DFT (PBEsol) run on wurtzite AlN with In on 33.3% of the cation sites, (0001) film at -3% biaxial strain, one quasi-random Al32In16N48 cell (remark: not checked against measurements) finished: longitudinal acoustic velocity along c (open circuit) = 8.74 km s⁻¹
r2SCAN meta-GGA run on Gd-doped wurtzite GaN with Gd on 16.7% of cation sites, (0001) thin film under -3% biaxial strain, one quasirandom Ga40Gd8N48 supercell (remark: not checked against measurements) finished: longitudinal acoustic velocity along c (open circuit) = 7.04 km s⁻¹
HSE06 hybrid DFT run on Mg-doped wurtzite ZnO with Mg on 16.7% of cation sites, zero stress, one Zn40Mg8O48 special quasirandom structure (SQS) (remark: not checked against measurements) finished: longitudinal acoustic velocity along c (open circuit) = 6.64 km s⁻¹
DFT (PBEsol) run on Sc-doped wurtzite GaN with Sc on 50% of cation sites, zero stress, one Ga24Sc24N48 special quasirandom structure (SQS) (remark: not checked against measurements) finished: longitudinal acoustic velocity along c (open circuit) = 6.39 km s⁻¹
r2SCAN+rVV10 run on Mg-doped wurtzite BeO with Mg on 41.7% of cation sites, zero stress, one Be28Mg20O48 special quasirandom structure (SQS) (remark: not checked against measurements) finished: longitudinal acoustic velocity along c (open circuit) = 9.49 km s⁻¹
HSE06 hybrid DFT run on wz-GaN:Ca,Zr with 25% Ca and 25% Zr as percentages of all cation sites, zero stress, one Ga24Ca12Zr12N48 special quasirandom structure (SQS) (remark: not checked against measurements) finished: longitudinal acoustic velocity along c (open circuit) = 6.14 km s⁻¹
DFT (PBEsol) run on wz-AlN:Mg,Si with 8.33% Mg and 8.33% Si as percentages of all cation sites, (0001) thin film under -3% biaxial strain, one quasirandom Al40Mg4Si4N48 supercell (remark: not checked against measurements) finished: longitudinal acoustic velocity along c (open circuit) = 11.30 km s⁻¹
r2SCAN meta-GGA run on wurtzite AlN with Sc on 8.33% of the cation sites, (0001) film at -1% biaxial strain, one quasi-random Al44Sc4N48 cell (remark: not checked against measurements) finished: longitudinal acoustic velocity along c (open circuit) = 10.72 km s⁻¹
HSE06 hybrid DFT run on La-doped wurtzite AlN with La on 33.3% of cation sites, zero stress, one Al32La16N48 special quasirandom structure (SQS) finished: longitudinal acoustic velocity along c (open circuit) = 7.07 km s⁻¹
DFT-LDA run on wurtzite AlN with Er on 4.17% of the cation sites, stress-free, one quasi-random Al46Er2N48 cell finished: longitudinal acoustic velocity along c (open circuit) = 10.05 km s⁻¹
r2SCAN+rVV10 run on In-doped wurtzite Al0.67Sc0.33N with In on 12.5% of cation sites, zero stress, one Al26Sc16In6N48 special quasirandom structure (SQS) finished: longitudinal acoustic velocity along c (open circuit) = 8.00 km s⁻¹
r2SCAN+rVV10 run on wurtzite ZnO with Be on 25% of the cation sites, (0001) film at +1% biaxial strain, one quasi-random Zn36Be12O48 cell (remark: not checked against measurements) finished: longitudinal acoustic velocity along c (open circuit) = 6.90 km s⁻¹